Relaxed structures from a DFT study of Ir(C2H4)2(acac) adsorbed on Ir(211) precovered with 7.7 CO per nm²

They can include metastable forms and reference structures, such as a clean host or a free molecule. Learned potentials proposed many of the starting structures, and made any amorphous part.

A slab (C23H15Ir121O16), relaxed in rev-vdW-DF2 with the first 60 atoms held:
175
Lattice="13.643 0 0 -2.7286 13.3674 0 0 0 30" pbc="T T F"
Ir 6.822 0 6
Ir -0.273 1.337 6
Ir 6.276 2.674 6
Ir -0.819 4.01 6
Ir 5.73 5.347 6
Ir -1.364 6.684 6
Ir 5.184 8.02 6
Ir -1.91 9.357 6
Ir 4.639 10.694 6
Ir -2.456 12.031 6
Ir 2.183 0.446 6.788
Ir 8.732 1.782 6.788
Ir 1.637 3.119 6.788
Ir 8.186 4.456 6.788
Ir 1.091 5.792 6.788
Ir 7.64 7.129 6.788
Ir 0.546 8.466 6.788
Ir 7.094 9.803 6.788
Ir 0 11.139 6.788
Ir 6.549 12.476 6.788
Ir 11.187 0.891 7.575
Ir 4.093 2.228 7.575
Ir 10.642 3.565 7.575
Ir 3.547 4.901 7.575
Ir 10.096 6.238 7.575
Ir 3.002 7.575 7.575
Ir 9.55 8.912 7.575
Ir 2.456 10.248 7.575
Ir 9.004 11.585 7.575
Ir 1.91 12.922 7.575
Ir 0 0 8.363
Ir 6.549 1.337 8.363
Ir -0.546 2.674 8.363
Ir 6.003 4.01 8.363
Ir -1.091 5.347 8.363
Ir 5.457 6.684 8.363
Ir -1.637 8.02 8.363
Ir 4.912 9.357 8.363
Ir -2.183 10.694 8.363
Ir 4.366 12.031 8.363
Ir 9.004 0.446 9.151
Ir 1.91 1.782 9.151
Ir 8.459 3.119 9.151
Ir 1.364 4.456 9.151
Ir 7.913 5.792 9.151
Ir 0.819 7.129 9.151
Ir 7.367 8.466 9.151
Ir 0.273 9.803 9.151
Ir 6.822 11.139 9.151
Ir -0.273 12.476 9.151
Ir 4.366 0.891 9.938
Ir 10.914 2.228 9.938
Ir 3.82 3.565 9.938
Ir 10.369 4.901 9.938
Ir 3.274 6.238 9.938
Ir 9.823 7.575 9.938
Ir 2.729 8.912 9.938
Ir 9.277 10.248 9.938
Ir 2.183 11.585 9.938
Ir 8.732 12.922 9.938
Ir 6.812 0.003 10.713
Ir 13.359 1.334 10.72
Ir 6.269 2.668 10.71
Ir 12.813 4.001 10.701
Ir 5.718 5.337 10.708
Ir 12.265 6.682 10.699
Ir 5.163 8.013 10.702
Ir 11.715 9.361 10.705
Ir 4.624 10.697 10.704
Ir 11.167 12.031 10.723
Ir 2.164 0.441 11.51
Ir 8.713 1.774 11.516
Ir 1.617 3.116 11.515
Ir 8.164 4.443 11.502
Ir 1.066 5.779 11.492
Ir 7.623 7.116 11.46
Ir 0.521 8.466 11.48
Ir 7.072 9.807 11.454
Ir -0.022 11.128 11.517
Ir 6.538 12.486 11.478
Ir 11.165 0.913 12.315
Ir 4.074 2.225 12.3
Ir 10.633 3.573 12.308
Ir 3.539 4.892 12.29
Ir 10.074 6.216 12.292
Ir 3.002 7.58 12.285
Ir 9.559 8.941 12.277
Ir 2.45 10.259 12.29
Ir 9.01 11.592 12.329
Ir 1.9 12.919 12.295
Ir 5.975 3.999 13.046
Ir 6.536 1.333 13.051
Ir 13.069 2.687 13.055
Ir 12.525 5.351 13.054
Ir 5.445 6.707 13.062
Ir 11.988 8.005 13.08
Ir 4.932 9.356 13.093
Ir 11.438 10.681 13.075
Ir 4.366 12 13.076
Ir 10.892 13.362 13.063
Ir 7.357 8.473 13.746
Ir 0.792 7.124 13.76
Ir 6.811 11.101 13.767
Ir -0.334 12.456 13.95
Ir 8.931 0.381 13.99
Ir 1.836 1.767 13.97
Ir 8.419 3.117 13.97
Ir 1.283 4.478 13.989
Ir 7.815 5.8 13.974
Ir 0.216 9.741 13.984
Ir 9.784 7.569 14.499
Ir 4.437 0.907 14.601
Ir 10.958 2.248 14.614
Ir 3.838 3.569 14.594
Ir 3.276 6.257 14.584
Ir 2.788 8.912 14.585
Ir 9.199 10.178 14.625
Ir 2.196 11.585 14.599
Ir 8.732 12.905 14.611
Ir 10.305 5.012 14.656
C 6.919 5.668 15.583
C 1.183 1.639 15.695
C 7.908 2.875 15.731
C -0.783 12.277 15.728
C 5.674 13.295 15.703
C 0.997 4.501 15.811
C -0.103 9.39 15.766
H 12.258 5.082 15.948
H -0.988 6.868 15.893
C 4.948 0.984 16.386
C 11.338 2.669 16.37
C 12.15 6.063 16.432
C 3.402 6.322 16.438
C 3.181 9.088 16.389
C 8.772 13.093 16.448
C 3.966 3.574 16.451
C 2.145 11.616 16.459
O 6.335 5.526 16.572
H 5.852 8.312 16.679
H 6.235 10.073 16.66
O 0.783 1.56 16.777
O 7.618 2.721 16.839
C 8.895 9.85 16.83
O 5.383 12.975 16.777
Ir 10.15 6.671 16.944
C 7.93 8.759 16.941
O -0.226 9.174 16.898
O -0.996 12.168 16.86
O 0.914 4.503 16.966
O 8.217 7.528 17.02
C 6.483 9.101 17.107
H 8.412 10.792 17.102
O 5.327 1.04 17.478
O 11.661 2.872 17.471
O 3.476 9.192 17.506
O 4.035 3.571 17.606
O 3.48 6.368 17.592
C 10.143 9.67 17.59
O 2.058 11.618 17.613
O 8.751 13.2 17.607
O 10.783 8.594 17.659
H 8.248 4.915 17.806
C 12.005 6.101 17.831
H 10.556 11.755 17.997
C 9.274 5.09 18.123
H 9.896 4.199 18.186
H 6.262 9.152 18.188
H 11.945 5.164 18.387
H -1.258 6.966 18.381
C 10.619 10.776 18.477
H -2.002 10.576 18.814
C 9.531 6.194 18.985
H 8.705 6.854 19.26
H 9.947 10.807 19.353
H 10.354 6.17 19.698

A slab (C23H15Ir121O16), relaxed in rev-vdW-DF2 with the first 60 atoms held:
175
Lattice="13.643 0 0 -2.7286 13.3674 0 0 0 30" pbc="T T F"
Ir 6.822 0 6
Ir -0.273 1.337 6
Ir 6.276 2.674 6
Ir -0.819 4.01 6
Ir 5.73 5.347 6
Ir -1.364 6.684 6
Ir 5.184 8.02 6
Ir -1.91 9.357 6
Ir 4.639 10.694 6
Ir -2.456 12.031 6
Ir 2.183 0.446 6.788
Ir 8.732 1.782 6.788
Ir 1.637 3.119 6.788
Ir 8.186 4.456 6.788
Ir 1.091 5.792 6.788
Ir 7.64 7.129 6.788
Ir 0.546 8.466 6.788
Ir 7.094 9.803 6.788
Ir 0 11.139 6.788
Ir 6.549 12.476 6.788
Ir 11.187 0.891 7.575
Ir 4.093 2.228 7.575
Ir 10.642 3.565 7.575
Ir 3.547 4.901 7.575
Ir 10.096 6.238 7.575
Ir 3.002 7.575 7.575
Ir 9.55 8.912 7.575
Ir 2.456 10.248 7.575
Ir 9.004 11.585 7.575
Ir 1.91 12.922 7.575
Ir 0 0 8.363
Ir 6.549 1.337 8.363
Ir -0.546 2.674 8.363
Ir 6.003 4.01 8.363
Ir -1.091 5.347 8.363
Ir 5.457 6.684 8.363
Ir -1.637 8.02 8.363
Ir 4.912 9.357 8.363
Ir -2.183 10.694 8.363
Ir 4.366 12.031 8.363
Ir 9.004 0.446 9.151
Ir 1.91 1.782 9.151
Ir 8.459 3.119 9.151
Ir 1.364 4.456 9.151
Ir 7.913 5.792 9.151
Ir 0.819 7.129 9.151
Ir 7.367 8.466 9.151
Ir 0.273 9.803 9.151
Ir 6.822 11.139 9.151
Ir -0.273 12.476 9.151
Ir 4.366 0.891 9.938
Ir 10.914 2.228 9.938
Ir 3.82 3.565 9.938
Ir 10.369 4.901 9.938
Ir 3.274 6.238 9.938
Ir 9.823 7.575 9.938
Ir 2.729 8.912 9.938
Ir 9.277 10.248 9.938
Ir 2.183 11.585 9.938
Ir 8.732 12.922 9.938
Ir 13.354 1.333 10.708
Ir 6.247 2.668 10.7
Ir 12.81 4.003 10.7
Ir 5.711 5.343 10.696
Ir 12.257 6.687 10.705
Ir 5.154 8.021 10.712
Ir 11.711 9.359 10.717
Ir 4.619 10.693 10.704
Ir 11.179 12.034 10.712
Ir 4.068 13.361 10.71
Ir 2.172 0.451 11.514
Ir 8.687 1.77 11.473
Ir 1.615 3.124 11.516
Ir 8.152 4.443 11.453
Ir 1.08 5.793 11.476
Ir 7.608 7.141 11.461
Ir 0.535 8.474 11.488
Ir 7.053 9.815 11.51
Ir -0.016 11.138 11.504
Ir 6.52 12.462 11.476
Ir 11.193 0.887 12.285
Ir 4.082 2.221 12.298
Ir 10.652 3.547 12.277
Ir 3.556 4.888 12.291
Ir 10.1 6.252 12.27
Ir 2.996 7.564 12.295
Ir 9.55 8.896 12.333
Ir 2.456 10.244 12.297
Ir 9.001 11.585 12.298
Ir 1.892 12.906 12.309
Ir 13.623 0.008 13.038
Ir 11.427 10.683 13.041
Ir 13.064 2.685 13.063
Ir 6.034 4.011 13.089
Ir 12.532 5.359 13.051
Ir 5.48 6.677 13.095
Ir 11.99 7.999 13.094
Ir 4.367 12.033 13.061
Ir 6.604 1.345 13.185
Ir 4.946 9.355 13.217
Ir 9.046 0.465 13.774
Ir 8.484 3.149 13.81
Ir 7.885 5.796 13.753
Ir 0.765 7.125 13.754
Ir 7.385 8.43 13.791
Ir 1.808 1.805 13.947
Ir 0.157 9.764 13.944
Ir 1.267 4.486 13.966
Ir 6.792 11.176 13.992
Ir -0.385 12.467 13.956
Ir 10.321 4.871 14.482
Ir 10.854 2.249 14.586
Ir 3.902 3.588 14.591
Ir 3.294 6.221 14.578
Ir 9.292 10.242 14.605
Ir 2.202 11.568 14.584
Ir 8.788 12.967 14.598
Ir 4.314 0.864 14.735
Ir 9.782 7.503 14.66
Ir 2.628 8.858 14.739
C 6.309 0.951 15.115
C 4.611 9.06 15.169
C -1.134 12.435 15.646
C 1.182 1.906 15.685
C 0.803 4.807 15.723
C -0.267 9.819 15.734
C 6.431 11.376 15.8
O 6.959 0.772 16.093
O 5.216 9 16.188
C 4.621 3.555 16.296
O 11.005 5.334 16.326
C 3.547 6.164 16.419
C 9.61 10.253 16.422
C 2.676 11.546 16.384
C 9.1 13.174 16.409
C 10.687 6.669 16.54
H 6.236 6.834 16.545
H -0.915 7.325 16.519
C 2.202 8.663 16.54
C 3.916 0.768 16.552
H 9.157 0.908 16.662
O -1.581 12.449 16.712
O 0.814 1.982 16.779
O 0.561 5.04 16.834
C 9.333 7.093 16.786
Ir 9.873 3.578 16.855
O -0.455 9.922 16.871
O 6.261 11.555 16.93
O 8.204 4.973 17.026
C 8.192 6.233 17.054
C 11.844 7.371 17.169
H 7.435 2.599 17.328
O 5.163 3.55 17.324
H 12.493 3.691 17.337
H 9.246 8.056 17.287
C 6.897 6.873 17.426
H 11.599 8.409 17.401
C 9.342 1.574 17.501
O 3.032 11.571 17.486
O 9.316 13.249 17.548
O 3.707 6.159 17.568
O 9.83 10.257 17.566
O 3.707 0.708 17.686
H 7.007 7.926 17.71
O 1.98 8.536 17.666
C 11.699 3.121 17.815
C 8.357 2.492 17.893
H 11.937 2.075 17.982
H 12.101 6.853 18.109
H 10.062 1.205 18.232
H 6.408 6.296 18.222
C 10.817 3.807 18.723
H 8.307 2.855 18.923
H 10.979 4.864 18.952
H 10.341 3.248 19.533

A slab (C23H15Ir121O16), relaxed in rev-vdW-DF2 with the first 60 atoms held:
175
Lattice="13.643 0 0 -2.7286 13.3674 0 0 0 30" pbc="T T F"
Ir 6.822 0 6
Ir -0.273 1.337 6
Ir 6.276 2.674 6
Ir -0.819 4.01 6
Ir 5.73 5.347 6
Ir -1.364 6.684 6
Ir 5.184 8.02 6
Ir -1.91 9.357 6
Ir 4.639 10.694 6
Ir -2.456 12.031 6
Ir 2.183 0.446 6.788
Ir 8.732 1.782 6.788
Ir 1.637 3.119 6.788
Ir 8.186 4.456 6.788
Ir 1.091 5.792 6.788
Ir 7.64 7.129 6.788
Ir 0.546 8.466 6.788
Ir 7.094 9.803 6.788
Ir 0 11.139 6.788
Ir 6.549 12.476 6.788
Ir 11.187 0.891 7.575
Ir 4.093 2.228 7.575
Ir 10.642 3.565 7.575
Ir 3.547 4.901 7.575
Ir 10.096 6.238 7.575
Ir 3.002 7.575 7.575
Ir 9.55 8.912 7.575
Ir 2.456 10.248 7.575
Ir 9.004 11.585 7.575
Ir 1.91 12.922 7.575
Ir 0 0 8.363
Ir 6.549 1.337 8.363
Ir -0.546 2.674 8.363
Ir 6.003 4.01 8.363
Ir -1.091 5.347 8.363
Ir 5.457 6.684 8.363
Ir -1.637 8.02 8.363
Ir 4.912 9.357 8.363
Ir -2.183 10.694 8.363
Ir 4.366 12.031 8.363
Ir 9.004 0.446 9.151
Ir 1.91 1.782 9.151
Ir 8.459 3.119 9.151
Ir 1.364 4.456 9.151
Ir 7.913 5.792 9.151
Ir 0.819 7.129 9.151
Ir 7.367 8.466 9.151
Ir 0.273 9.803 9.151
Ir 6.822 11.139 9.151
Ir -0.273 12.476 9.151
Ir 4.366 0.891 9.938
Ir 10.914 2.228 9.938
Ir 3.82 3.565 9.938
Ir 10.369 4.901 9.938
Ir 3.274 6.238 9.938
Ir 9.823 7.575 9.938
Ir 2.729 8.912 9.938
Ir 9.277 10.248 9.938
Ir 2.183 11.585 9.938
Ir 8.732 12.922 9.938
Ir 13.351 1.341 10.705
Ir 6.261 2.675 10.703
Ir 12.803 4.011 10.723
Ir 5.72 5.349 10.713
Ir 12.269 6.682 10.721
Ir 5.176 8.014 10.71
Ir 11.721 9.348 10.703
Ir 4.628 10.683 10.707
Ir 11.174 12.029 10.698
Ir 4.071 13.359 10.702
Ir 2.159 0.445 11.48
Ir 8.709 1.786 11.454
Ir 1.613 3.113 11.511
Ir 8.173 4.465 11.48
Ir 1.075 5.784 11.515
Ir 7.624 7.12 11.515
Ir 0.526 8.465 11.516
Ir 7.072 9.789 11.498
Ir -0.027 11.125 11.492
Ir 6.532 12.464 11.46
Ir 11.193 0.92 12.276
Ir 4.085 2.23 12.292
Ir 10.644 3.572 12.327
Ir 3.544 4.893 12.296
Ir 10.084 6.258 12.313
Ir 2.981 7.565 12.301
Ir 9.534 8.919 12.31
Ir 2.45 10.235 12.291
Ir 8.987 11.564 12.293
Ir 1.911 12.922 12.285
Ir 4.883 9.342 13.041
Ir 6.562 1.329 13.104
Ir 13.074 2.666 13.075
Ir 6.012 3.978 13.065
Ir 12.532 5.34 13.066
Ir 5.444 6.678 13.059
Ir 11.977 8.037 13.057
Ir 11.435 10.697 13.055
Ir 4.356 12.056 13.058
Ir 10.892 13.349 13.077
Ir 8.993 0.452 13.746
Ir 8.444 3.082 13.766
Ir -0.301 12.471 13.759
Ir 1.836 1.732 13.969
Ir 1.314 4.432 13.956
Ir 7.851 5.728 13.979
Ir 0.742 7.116 13.975
Ir 7.322 8.46 13.977
Ir 0.195 9.827 13.992
Ir 6.734 11.145 13.958
Ir 8.686 12.92 14.502
Ir 4.347 0.869 14.599
Ir 10.829 2.156 14.623
Ir 3.915 3.573 14.597
Ir 10.385 4.884 14.61
Ir 3.314 6.241 14.602
Ir 9.864 7.594 14.614
Ir 2.75 8.911 14.593
Ir 2.213 11.601 14.581
Ir 9.212 10.357 14.666
C 5.846 10.978 15.567
C 1.359 1.408 15.717
C 7.466 5.362 15.749
C 0.076 7.003 15.695
C 6.697 8.181 15.695
C 1.006 4.29 15.77
C -0.084 9.905 15.814
H -2.175 12.175 15.896
H 11.085 10.384 15.955
C 4.533 3.551 16.347
C 10.488 5.071 16.446
C 3.534 6.168 16.448
C 10.221 7.994 16.379
C 2.916 8.896 16.446
C 10.949 11.374 16.425
C 2.527 11.672 16.412
C 4.203 0.834 16.453
H 7.8 2.095 16.649
O 5.278 10.797 16.558
H 7.364 0.348 16.684
O 1.125 1.191 16.831
C 10.452 1.82 16.816
O -0.326 6.933 16.777
O 6.313 7.991 16.77
C 9.466 0.744 16.933
O 0.886 4.223 16.92
O 7.295 5.126 16.869
Ir 8.946 11.991 16.946
O -0.172 9.944 16.97
O 7.01 12.879 17.021
C 8.023 1.119 17.103
H 9.985 2.776 17.068
O 4.99 3.544 17.412
O 10.527 8.192 17.486
O 2.747 11.74 17.547
O 4.061 0.813 17.602
C 11.689 1.626 17.586
O 10.508 5.183 17.604
O 3.674 6.128 17.596
O 3.014 8.893 17.599
O 12.271 0.524 17.73
H 12.386 3.653 17.736
H 7.077 10.165 17.786
C 10.792 11.415 17.827
C 8.092 10.374 18.116
H 7.814 1.189 18.186
H 8.746 9.505 18.177
C 12.253 2.769 18.366
H 10.736 10.481 18.386
H -2.462 12.281 18.372
H -0.433 2.481 18.813
C 8.305 11.48 18.981
H 11.537 3.051 19.156
H 7.459 12.118 19.243
H 9.125 11.483 19.7

A slab (C23H15Ir121O16, net moment 0.4 μB), relaxed in rev-vdW-DF2 with the first 60 atoms held:
175
Lattice="13.643 0 0 -2.7286 13.3674 0 0 0 30" pbc="T T F"
Ir 6.822 0 6
Ir -0.273 1.337 6
Ir 6.276 2.674 6
Ir -0.819 4.01 6
Ir 5.73 5.347 6
Ir -1.364 6.684 6
Ir 5.184 8.02 6
Ir -1.91 9.357 6
Ir 4.639 10.694 6
Ir -2.456 12.031 6
Ir 2.183 0.446 6.788
Ir 8.732 1.782 6.788
Ir 1.637 3.119 6.788
Ir 8.186 4.456 6.788
Ir 1.091 5.792 6.788
Ir 7.64 7.129 6.788
Ir 0.546 8.466 6.788
Ir 7.094 9.803 6.788
Ir 0 11.139 6.788
Ir 6.549 12.476 6.788
Ir 11.187 0.891 7.575
Ir 4.093 2.228 7.575
Ir 10.642 3.565 7.575
Ir 3.547 4.901 7.575
Ir 10.096 6.238 7.575
Ir 3.002 7.575 7.575
Ir 9.55 8.912 7.575
Ir 2.456 10.248 7.575
Ir 9.004 11.585 7.575
Ir 1.91 12.922 7.575
Ir 0 0 8.363
Ir 6.549 1.337 8.363
Ir -0.546 2.674 8.363
Ir 6.003 4.01 8.363
Ir -1.091 5.347 8.363
Ir 5.457 6.684 8.363
Ir -1.637 8.02 8.363
Ir 4.912 9.357 8.363
Ir -2.183 10.694 8.363
Ir 4.366 12.031 8.363
Ir 9.004 0.446 9.151
Ir 1.91 1.782 9.151
Ir 8.459 3.119 9.151
Ir 1.364 4.456 9.151
Ir 7.913 5.792 9.151
Ir 0.819 7.129 9.151
Ir 7.367 8.466 9.151
Ir 0.273 9.803 9.151
Ir 6.822 11.139 9.151
Ir -0.273 12.476 9.151
Ir 4.366 0.891 9.938
Ir 10.914 2.228 9.938
Ir 3.82 3.565 9.938
Ir 10.369 4.901 9.938
Ir 3.274 6.238 9.938
Ir 9.823 7.575 9.938
Ir 2.729 8.912 9.938
Ir 9.277 10.248 9.938
Ir 2.183 11.585 9.938
Ir 8.732 12.922 9.938
Ir 13.346 1.334 10.705
Ir 6.251 2.671 10.713
Ir 12.8 4.012 10.714
Ir 5.716 5.347 10.713
Ir 12.266 6.684 10.712
Ir 5.159 8.017 10.717
Ir 11.711 9.35 10.713
Ir 4.625 10.69 10.713
Ir 11.172 12.025 10.702
Ir 4.069 13.36 10.713
Ir 2.163 0.442 11.469
Ir 8.714 1.778 11.47
Ir 1.614 3.128 11.48
Ir 8.164 4.461 11.483
Ir 1.074 5.782 11.496
Ir 7.622 7.121 11.492
Ir 0.528 8.469 11.493
Ir 7.075 9.804 11.493
Ir -0.018 11.12 11.478
Ir 6.532 12.461 11.485
Ir 11.193 0.887 12.291
Ir 4.1 2.231 12.294
Ir 10.636 3.578 12.297
Ir 3.542 4.898 12.301
Ir 10.089 6.238 12.303
Ir 3.003 7.577 12.305
Ir 9.544 8.907 12.295
Ir 2.446 10.249 12.3
Ir 8.998 11.586 12.294
Ir 1.917 12.917 12.294
Ir 0.014 0.003 13.083
Ir 6.554 1.337 13.108
Ir 13.091 2.663 13.073
Ir 6.001 3.986 13.079
Ir 12.543 5.357 13.078
Ir 5.446 6.695 13.078
Ir 11.997 8.011 13.086
Ir 4.909 9.348 13.09
Ir 11.45 10.7 13.072
Ir 4.361 12.047 13.078
Ir 8.973 0.454 13.778
Ir 1.872 1.764 13.761
Ir 8.428 3.091 13.779
Ir 0.788 7.122 13.781
Ir 7.338 8.466 13.778
Ir -0.32 12.477 13.76
Ir 1.28 4.439 13.994
Ir 7.825 5.763 13.992
Ir 0.18 9.79 13.994
Ir 6.745 11.139 13.991
Ir 4.224 0.858 14.628
Ir 10.845 2.213 14.598
Ir 3.828 3.554 14.59
Ir 10.395 4.892 14.596
Ir 3.268 6.243 14.596
Ir 9.764 7.574 14.608
Ir 2.686 8.898 14.606
Ir 9.27 10.245 14.59
Ir 2.211 11.6 14.591
Ir 8.81 12.951 14.599
C 7.197 5.646 15.719
C -0.435 9.719 15.736
C 0.785 4.243 15.764
C 6.222 11.013 15.758
C 9.793 13.18 16.157
C 3.689 0.701 16.4
C 11.025 2.218 16.444
C 4.2 3.505 16.41
C 10.936 5.079 16.364
C 3.569 6.295 16.432
C 9.537 10.358 16.425
C 2.715 11.82 16.366
H 7.604 0.844 16.518
C 9.602 7.549 16.46
C 2.619 8.972 16.464
H 7.004 2.537 16.575
O 6.818 5.596 16.812
O -0.805 9.671 16.829
O 0.511 4.112 16.878
O 5.92 10.919 16.87
O 10.496 13.351 17.062
C 7.196 1.633 17.168
O 11.345 5.2 17.441
O 3.3 0.587 17.484
O 4.473 3.481 17.537
O 3.083 11.974 17.454
H 6.238 1.269 17.569
O 11.211 2.236 17.588
O 3.792 6.343 17.566
O 9.451 7.508 17.608
O 2.547 9.012 17.618
O 9.746 10.428 17.562
C 8.137 1.893 18.305
H 7.707 3.971 18.313
H 7.753 12.348 18.341
O 8.728 0.835 18.752
C 8.3 3.195 18.792
C 8.007 12.351 19.405
H 9.046 12.102 19.628
H 8.471 5.656 19.688
C 9.141 3.601 19.836
H 10.215 5.432 20.002
H 5.96 11.944 20.002
Ir 10.115 0.827 20.23
C 9.208 5.048 20.225
C 6.981 12.12 20.353
O 9.917 2.828 20.521
H 12.718 0.286 20.859
H 12.336 2.083 20.997
C 12.001 1.054 21.157
H 9.053 5.145 21.309
H 7.216 11.69 21.329
C 11.019 0.784 22.142
H 8.243 13.171 22.622
H 10.618 1.608 22.739
